Computed values

## RuCuSn4 in I4/mcm
r2SCAN results
magnitude of e²qQ/h at the Cu site: 28.4 MHz
highest Cu NQR frequency: 14.2 MHz
V_zz at the Sn nucleus: 9.78 ×10²¹ V/m²
Sn quadrupolar asymmetry parameter η_Q: 0.90